With r2SCAN meta-GGA, we obtain for Ag₂Au₃Sn (space group C2, no. 5) a density of states within about 0.4 eV of the Fermi level of 0.285 states/eV per atom and an energy of mixing from Ag5Sn and Au5Sn in the C2/m structure of -44.85 meV/atom.

With r2SCAN meta-GGA, we obtain for Ir₂RhNiAl₄ (space group P4mm, no. 99) a density of states within about 0.4 eV of the Fermi level of 0.310 states/eV per atom.

Calculations on a neutral Rh-site vacancy in Hf₂Ti₃Rh (space group R3̄m, no. 166) (periodic cell with 24 atoms) with GAM yield a density of states within about 0.4 eV of the Fermi level of 1.413 states/eV per atom.

Calculations on BaMg₂Sn₂ (space group P4/nmm, no. 129) with r2SCAN meta-GGA yield a density of states within about 0.4 eV of the Fermi level of 0.216 states/eV per atom.

Calculations on Ni₆Zn₈Ga (space group R3̄, no. 148) with HSE06 hybrid DFT yield a density of states within about 0.4 eV of the Fermi level of 0.372 states/eV per atom.

Calculations on a substitutional C impurity at the N site (next to 6 Nb) in TiNb₂N₃ (space group P6̄m2, no. 187) (1 in every 12 substituted) with r2SCAN meta-GGA yield a density of states within about 0.4 eV of the Fermi level of 0.493 states/eV per atom.

With r²SCAN+D3(BJ), we obtain for Sb substituting for Sn in alpha-SnO (space group P4/nmm) (25% Sb) a density of states within about 0.4 eV of the Fermi level of 0.204 states/eV per atom.

Calculations on a neutral Pd-on-Au antisite in Ba2PdAu6Si (space group R-3m) (30-atom cell) with HSE06 hybrid DFT yield a density of states within about 0.4 eV of the Fermi level of 0.324 states/eV per atom.

With DFT (PBEsol), we obtain for Ba substituting for La in LaPtAs (space group P-6m2) (1 in 12) a density of states within about 0.4 eV of the Fermi level of 0.392 states/eV per atom.

With HISS, we obtain for ordered Hf₀.₅Zr₁.₅S₃ (space group C2/m, no. 12) a density of states within about 0.4 eV of the Fermi level of 0.339 states/eV per atom.

With r2SCAN meta-GGA, we obtain for a neutral Ni vacancy (4-fold site) in Y2Ni3IrGe4 (space group P-4m2) (30-atom cell) a density of states within about 0.4 eV of the Fermi level of 0.441 states/eV per atom.

With r2SCAN meta-GGA, we obtain for Ta₅CN₄ (space group P6̄m2, no. 187) a density of states within about 0.4 eV of the Fermi level of 0.288 states/eV per atom.